With optPBE-vdW, we obtain for CoPd2Ni4 in R3m, rhombohedral (remark: doubtful: it includes the strain energy of another functional's geometry) an enthalpy of formation of 0.10 eV atom⁻¹.
Calculations on CrIr3 in Pm-3m, cubic with r2SCAN+rVV10 (remark: doubtful: it includes the strain energy of another functional's geometry) yield an enthalpy of formation of -0.24 eV atom⁻¹.
With DFT (PBEsol), we obtain for Sc3Pt2Sn3 in P-62m, hexagonal an enthalpy of formation of -0.96 eV atom⁻¹.
With r2SCAN+D3(BJ), we obtain for InAl3As3Sb in Cm, monoclinic (remark: doubtful: it includes the strain energy of another functional's geometry) an enthalpy of formation of -0.44 eV atom⁻¹.
With optB86b-vdW, we obtain for Pt2Sn5 in R-3m, rhombohedral (remark: doubtful: it includes the strain energy of another functional's geometry) an enthalpy of formation of -0.36 eV atom⁻¹.
With PET-OMat-S (machine-learned potential), we obtain for TiMoSe4 in C2/m (remark: doubtful: it includes the strain energy of another functional's geometry) an enthalpy of formation of -0.78 eV atom⁻¹.
With SevenNet-0 (machine-learned potential), we obtain for YO2 in C2/m an enthalpy of formation of -2.94 eV atom⁻¹.
Calculations on Sr4Zn in I4/m with DFT (PBEsol) yield an enthalpy of formation of -0.04 eV atom⁻¹.
Calculations on Zr5C2N3 in I4/mmm with MACE-MPA-0 (machine-learned potential) yield an enthalpy of formation of -1.43 eV atom⁻¹.
Calculations on LaPtAl in Pnma with HSE06 hybrid DFT (remark: doubtful: it includes the strain energy of another functional's geometry) yield an enthalpy of formation of -1.18 eV atom⁻¹.
With r2SCAN+SOC, we obtain for Ti3MoC3 in Cmcm (remark: doubtful: it includes the strain energy of another functional's geometry) an enthalpy of formation of -0.81 eV atom⁻¹.
With DFT (PBEsol), we obtain for Sr2PdCuAs2 in P-6m2, hexagonal an enthalpy of formation of -0.89 eV atom⁻¹.
Calculations on MgHfZn in P4/nmm, tetragonal with r2SCAN+SOC (remark: doubtful: it includes the strain energy of another functional's geometry) yield an enthalpy of formation of -0.12 eV atom⁻¹.
With r2SCAN+D3(BJ), we obtain for ZrTiPt2Se6Te2 in Cm, monoclinic an enthalpy of formation of -0.90 eV atom⁻¹.
With PET-OMAD-S (machine-learned potential), we obtain for Ga3Al2P3Sb2 in R3m, rhombohedral an enthalpy of formation of -0.26 eV atom⁻¹.
With MACE-MPA-0 (machine-learned potential), we obtain for PbSiGe3O9 in P-6c2 an enthalpy of formation of -1.93 eV atom⁻¹.